Computed values

At the r2SCAN level, ZrPtZnIn (#216) shows a density of states within about 0.2 eV of the Fermi energy of 0.377 states/eV per atom, a Fermi velocity averaged over the Fermi surface of 6.044 10⁵ m/s, a ħω_p (directional average) of 4.993 eV and a directionally averaged resistivity–mean free path product of 14.22 10⁻¹⁶ Ω m². According to SCAN, BaScO3 (Pm-3m) has a density of states within about 0.2 eV of the Fermi energy of 1.068 states/eV per atom.